{"compound": "CoNiZnO4", "space_group": "Imma", "system": "at 5 GPa", "method": "PBEsol", "volume [Å³/atom]": 9.3}